{"compound": "GaAs", "space_group": "P63mc", "system": "I2 stacking fault on (0001)", "method": "PBEsol on r²SCAN geometries", "fault energy per unit area [mJ/m²]": -52.4}
{"compound": "SiMe3(NHSiMe3) adsorbed on bare MgO(100)", "system": "0.71 intact molecules per nm²", "method": "r²SCAN+rVV10", "shortest non-bonded adsorbate H to surface Mg distance [Å]": 2.55}
{"compound": "CH₂F₂ on beta-Si₃N₄ (0001) having 6.0 NH₂/nm² plus 6.0 NH/nm²", "system": "0.67 intact molecules per nm²", "method": "r²SCAN+rVV10", "net charge of the adsorbed species by Bader partitioning [e]": -0.04, "vacuum level shift ΔE_vac due to adsorption [eV]": 0.29}
{"compound": "Pt(CH3)3Cp adsorbed on Si-terminated PtSi(011) (axes b < a < c)", "method": "rev-vdW-DF2", "remark": "this method missed its lab check on binding energies", "harmonic Gibbs free energy of adsorption at 10 Pa and 200 °C [eV]": 0.56, "harmonic Gibbs free energy of adsorption at 10 Pa and 300 °C [eV]": 0.84, "harmonic Gibbs free energy of adsorption at 10 Pa and 400 °C [eV]": 1.12}
{"compound": "ZnInGaO4", "space_group": "R3m", "system": "Au on Zn's site, ordered model, charge +1, no free-carrier scattering, 1e20 defects/cm³, averaged over directions", "method": "r²SCAN + T-matrix and Boltzmann transport", "remark": "this method missed its lab check on dopants that give free carriers; the real, disordered material conducts heat much less well", "κ_lat at 300 K with the defects modeled as pure mass disorder [W/m-K]": 18.8}
{"compound": "Re + Hg system (two neutral atoms in free space)", "system": "lowest-lying state found, central collision (b = 0), energy in the centre-of-mass frame", "method": "scalar-relativistic MP2", "remark": "not checked against measurements", "internuclear separation at closest approach for E = 300 eV [Å]": 1.025}
{"compound": "Ge", "space_group": "Fd-3m", "system": "ordered alloy with Si on 1 of 8 Ge sites, neutral Ge7Si cell of symmetry P-43m", "method": "r2SCAN meta-GGA", "average lattice parameter a referred to the host unit cell [Å]": 5.645, "volume change per Si atom relative to the pure host [Å³]": -3.4}
{"compound": "gaseous SiMe2(OSiMe3)2", "system": "name: octamethyltrisiloxane", "method": "B2GP-PLYP-D3(BJ)//ωB97X-D3(BJ)", "vertical IP [eV]": 9.73, "adiabatic ionization energy [eV]": 8.89}
{"compound": "gaseous CoClBr2", "system": "name: dibromochlorocobalt", "method": "B2GP-PLYP-D3(BJ)//ωB97X-D3(BJ)", "remark": "not checked against measurements", "vertical IP [eV]": 10.71, "adiabatic ionization energy (rearranged cation) [eV]": 9.83, "adiabatic electron affinity EA_ad [eV]": 4.48}
{"compound": "one added water molecule (whole or as two hydroxyls) in amorphous In-Zn oxide (In:Zn = 1:1)", "system": "at a site beside a void where it rests at charge 0 as two hydroxyls, with O bonded to Zn at 1.91 Å, Zn at 2.03 Å, In at 2.34 Å, and O bonded to Zn at 1.97 Å, In at 2.23 Å, Zn at 2.29 Å, Fermi level at the conduction band minimum, against water vapour", "method": "r2SCAN meta-GGA", "remark": "a learned potential made the glass; not checked against measurements, and a related check on crystals missed; without dispersion; one site in one model", "E_form, charge state 0 [eV]": -1.19}
{"compound": "fluorinated α-Al2O3(0001), with 10.2 F per nm²", "system": "reaction Al* + 3 F* + 2 SiBr4(g) → Al vacancy + AlFBr2(g) + 2 SiFBr3(g) at a top Al atom (originally bonded to 3 F and 3 O), in a rebuilt form of the surface, 1.37 nm² cell", "method": "HSE06-D3(BJ)//r²SCAN+rVV10", "remark": "r2SCAN+rVV10 missed its lab check on which materials etch; the starting site has a lower form; the surface has many rebuilt forms, and lower ones may exist", "energy change of the overall reaction per etched atom [eV]": 4.00}
{"compound": "4H-SiC", "space_group": "P63mc", "system": "F on C's site, 4H polytype, hexagonal (h) C site, charge +3, no free-carrier scattering, 1e20 defects/cm³", "method": "r²SCAN + T-matrix and Boltzmann transport", "remark": "this method missed its lab check on dopants that give free carriers; rough, as a distortion around the defect is nearly unstable", "mean inverse phonon lifetime at 2 THz from the defect mass difference alone [ns⁻¹]": 0.0044, "mean inverse phonon lifetime at 3 THz from the defect mass difference alone [ns⁻¹]": 0.023, "mean inverse phonon lifetime at 4 THz from the defect mass difference alone [ns⁻¹]": 0.075, "mean inverse phonon lifetime at 6 THz from the defect mass difference alone [ns⁻¹]": 0.44, "mean inverse phonon lifetime at 8 THz from the defect mass difference alone [ns⁻¹]": 2.4, "mean inverse phonon lifetime at 12 THz from the defect mass difference alone [ns⁻¹]": 2.5}
{"compound": "H interstitial at SiO₂/4H-SiC interfaces on the two polar faces", "system": "0.3 Å into the amorphous SiO2 from interface 2, the C face, (000-1), of 4H-SiC against SiO2, bonded to 1 C + 1 Si at charge +1, bonded to 1 Si at charge -1", "method": "HSE06 hybrid DFT", "remark": "one site in one model; shallow levels aren't counted; its depth differs with its charge", "equilibrium charge state for EF = E_VBM of 4H-SiC [e]": 1, "stable charge q for a Fermi energy at the 4H-SiC conduction-band edge [e]": -1}
{"compound": "elemental ruthenium (Ru)", "space_group": "P6₃/mmc", "system": "(404̄1) surface, vicinal surface without reconstruction, (101̄0) terraces ending in two closely spaced planes, edge termination most favoured by PBEsol, whose most undercoordinated atom is 8-coordinate Ru", "method": "RPBE on rescaled PBEsol geometries", "remark": "not checked against measurements", "workfunction [eV]": 4.6, "measured": "Ru (hexagonal close packed, P63/mmc): work function = 4.71 eV"}
{"compound": "gaseous AlF2(NH2)", "system": "name: amidodifluoroaluminium", "method": "ωB97M-V//ωB97X-D3(BJ)", "remark": "not checked against measurements", "adiabatic ionization energy [eV]": 10.21, "adiabatic electron affinity EA_ad [eV]": 0.20, "vertical detachment energy of the anion [eV]": 1.18}
{"compound": "polar orthorhombic (Pca21) Hf0.5Zr0.5O2 with Y on 6.25% of the cation sites and compensating vacancies on 1.56% of the O sites", "system": "stress-free, one quasi-random Hf15Zr15Y2O63 cell, uniform polarization reversal with oxygen crossing the cation planes, through Pbcm", "method": "GGA-PBEsol", "remark": "the same calculation in r2SCAN+rVV10 missed its lab check; real films switch at far lower fields", "intrinsic switching field from the maximum slope of the energy path, forward [MV/cm]": 17.6, "theoretical intrinsic coercivity from the steepest slope of the polarization-reversal path, backward [MV/cm]": 16.6}
{"compound": "gas-phase dissociation MoCl5(NHtBu)⁺ (rearranged) → MoCl5 + NHtBu⁺ (rearranged)", "method": "ωB97M-V//ωB97X-D3(BJ)", "remark": "not checked against measurements; the ion is at best metastable", "dissociation energy at 0 K [eV]": -1.77}
{"compound": "w-Al₀.₆₇Sc₀.₃₃N:Ga with Ga at 8.33% of cation sites", "system": "(0001) epitaxial film, -2% biaxial strain, alloy modeled by one Al₂₈Sc₁₆Ga₄N₄₈ SQS", "method": "GGA-PBEsol", "remark": "not checked against measurements", "static relative permittivity εr normal to c at constant strain": 9.96, "ε33^S (static)": 12.46}
{"compound": "(101) surface of α-cristobalite SiO₂ with a single-silanol density of 4.9 nm⁻²", "system": "O atom (in a molecule with no bond to the surface; bonded to C and Si; accepting an H bond from O) of intact adsorbed SiMe3(OEt), adsorbed at a surface density of 0.61 × 10¹⁴ per cm²", "method": "HSE06 ΔSCF on r²SCAN+rVV10 geometries", "remark": "its lab check passed, but had no case like this", "O 1s core-level binding energy (CLBE, from the surface's pre-adsorption vacuum level, aligned to one measured peak) [eV]": 537.71, "O 1s binding energy shift relative to the substrate peak [eV]": -0.24}
{"compound": "gas-phase reaction Se(OiPr)2 + NH3 → Se(NH2)(OiPr) + iPrOH", "method": "ωB97M(2)//ωB97M-V", "remark": "not checked against measurements; the barrier from the reactants' complex may be much higher", "one-step enthalpic barrier at 298 K, measured from the isolated reactants [kJ mol⁻¹]": 144.1}
{"compound": "reaction Al(CH3CH(CH3)O)(CH3)2* → Al(CH3CH(CH3)O)(CH3)* + CH3* on Al-terminated Al3Ti(110)", "method": "harmonic transition-state theory on rev-vdW-DF2", "remark": "this method missed its lab check on barriers; no saddle, as the path falls straight to the products; a reactant or product has no intact minimum", "log10 kb (s⁻¹ per site, unit coverages) at 300 °C": 11.3}
{"compound": "hexagonal boron nitride", "system": "O_N, at the measured lattice, charge 0, spin 1/2, about Cs symmetry, nucleus: N with 3 B at 1.43 to 1.46 Å, 3.88 Å from the atom with the most spin, mean of 2 alike", "method": "r²SCAN on HSE06 geometries", "spin-up minus spin-down electron count in the atom's Voronoi cell [electrons]": 0.000}
{"compound": "cation-deficient wurtzite ZnO with 2.08% of cation sites vacant to compensate Sc on 4.17% of cation sites", "system": "zero stress, one Zn₄₅Sc₂O₄₈ special quasirandom structure (SQS), single-domain", "method": "r²SCAN+rVV10", "remark": "not checked against measurements", "elastic tensor component C11 [GPa]": 196, "elastic tensor component C12 [GPa]": 125, "elastic tensor component C13 [GPa]": 105, "elastic tensor component C33 [GPa]": 170, "elastic tensor component C44 [GPa]": 36}
{"compound": "bare W(110)", "system": "Cl atom (in Cl3Mo; bonded to Mo, and to 2 W of the surface) of the adsorbed product of the step MoCl4* → MoCl3* + Cl* (earlier: MoCl5 dissociates at its bond to Cl), coverage 0.88 per nm²", "method": "r²SCAN on r²SCAN+rVV10 geometries", "remark": "the product may have lower forms", "net Bader charge of the chlorine atom in the ground state [e]": -0.63, "Q_Bader of Cl (final state, incl. core-hole charge) [e]": -0.09, "number of electrons gained by the adsorbate on core-hole formation from Bader analysis, which overestimates the charge transfer": 0.66}
{"compound": "interfacial Ta at coincident Ru(0001)/TiN(001)", "system": "one impurity atom per 1.01 nm², near-coincidence match of 16:11 surface cells, in-plane rotation 4.3°, misfit accommodated by straining TiN 3.1% and -0.2%", "method": "r2SCAN meta-GGA", "remark": "this method missed its lab check; an idealized interface, with no sites tried inside the TiN", "solute-induced change in the work of separation per solute atom in the Rice-Wang model, solute on the TiN side after fracture (negative = embrittling) [eV]": 5.21, "segregation-induced change in W_sep per unit area (solute staying on the TiN fracture surface) [J/m2]": 0.82}
{"compound": "CH₃CH₂OH* → CH₃CHOH* + H* on Ir(111) already carrying 11.6 × 10¹⁴ F adatoms/cm²", "system": "slab area 1.03 × 10⁻¹⁴ cm² per cell", "method": "optB88-vdW//rev-vdW-DF2", "remark": "the same calculation in rev-vdW-DF2 missed its lab check on clean surfaces' barriers", "activation energy from the adsorbed reactant [eV]": 0.80, "reverse activation energy relative to the separately adsorbed products [eV]": 0.78, "ΔETS relative to the clean surface (gas-phase reference for both) [eV]": -1.37}
{"compound": "Cl_int inside the layer in free-standing BiOCl monolayer", "method": "rev-vdW-DF2", "remark": "the same atoms are lower as another defect; such values missed their lab check", "(2+/+) defect level above the top of the valence band [eV]": -0.21, "(2+/+) defect level below the bottom of the conduction band [eV]": 2.96, "(+2/+1) charge transition level relative to the vacuum level [eV]": -7.87, "(+/0) defect level above the top of the valence band [eV]": 2.17, "(+/0) defect level below the bottom of the conduction band [eV]": 0.59, "(+1/0) charge transition level relative to the vacuum level [eV]": -5.49}
{"compound": "clean NiAl(110) surface", "system": "O atom (bonded to C, and to Al of the surface; accepting an H bond from O) of intact adsorbed hexafluoroacetylacetone (enol), adsorbed at a surface density of 1.08 × 10¹⁴ per cm²", "method": "r²SCAN ΔSCF on r²SCAN+rVV10 geometries", "remark": "not checked against measurements", "core-level O 1s binding-energy shift (relative to O bonded to C in gaseous Hhfac, after adding the adsorbate-free surface's work function) [eV]": -2.91, "initial-state part of the O 1s shift (relative to O bonded to C in gaseous Hhfac, after adding the adsorbate-free surface's work function) [eV]": -0.44, "final-state (screening) part of the O 1s shift (relative to O bonded to C in gaseous Hhfac, after adding the adsorbate-free surface's work function) [eV]": -2.47}
{"compound": "TaF5 adsorbed on hydroxylated monoclinic HfO2(-111), with 2.3 terminal OH and 2.3 bridging OH per nm²", "system": "coverage 0.76 per nm², intact", "method": "RPBE-D3//r²SCAN+rVV10", "remark": "not checked against measurements; partly dissociated, with a bond stretched by over 18%; distant slab atoms move, so it may depend on the cell's size; counts from the monomer, though the vapour can be largely dimers; a bond of the surface opens", "E_ads (negative for stable adsorption) [eV]": -2.33}
{"compound": "gaseous Si(nBu)Cl3", "system": "name: butyltrichlorosilane", "method": "binary-encounter-Bethe (BEB) theory on Hartree-Fock orbitals with an ωB97M-V threshold", "remark": "not checked against measurements", "electron-impact ionization rate constant (Maxwellian EEDF, Te = 2 eV) [m³/s]": 2.5e-16, "electron-impact ionization rate constant (Maxwellian EEDF, Te = 3 eV) [m³/s]": 2.8e-15, "electron-impact ionization rate constant (Maxwellian EEDF, Te = 5 eV) [m³/s]": 2.3e-14, "electron-impact ionization rate constant (Maxwellian EEDF, Te = 10 eV) [m³/s]": 1.4e-13}
{"compound": "otherwise clean Si(001)-2×1", "system": "reaction SH* → S* + H* (decomposition of an adsorbed fragment; the group's H moves to a surface Si atom that is two bonds from its site, and its S atom bonds to a surface Si atom that is two bonds from its site) at the two atoms of one dimer (Si-SH and Si-H), 2.36 nm² cell", "method": "rev-vdW-DF2//r²SCAN+rVV10", "remark": "r2SCAN+rVV10 missed its lab check on barriers; a spin crossing wasn't calculated; its electronic state is in doubt", "reverse activation energy [eV]": 0.80}
{"compound": "amorphous TiO₂ with 4.1 OH/nm²", "system": "reaction Ru(tmm)(CO)3 → Ru(tmm)(CO)2* + CO (Ru(tmm)(CO)3 = tricarbonyl(trimethylenemethane)ruthenium) at a full inhibitor layer of (dimethylamino)trimethylsilane (bound by SiMe3(NMe2) + H* → SiC3H9* + C2H7N; 3.4 per nm²), 1.46 nm² of surface per supercell", "method": "r²SCAN+rVV10", "remark": "an unconfirmed saddle; one patch of a glass that a learned potential made", "Bader charge of the reacting O atom at the transition state [e]": -1.17}